Crystal	Space group	Case	Theory	Result
Sn2Ge2SeS2Te	Pm	+0.8% uniaxial strain along [001]	DFT-LDA	hole mass (harmonic mean over directions) 0.396 m_e
N5 Sc4 Y1	I4/m	+2% biaxial (110) strain at constant perpendicular cell length	HSE06 hybrid DFT	calculated smallest direct gap 1.753 eV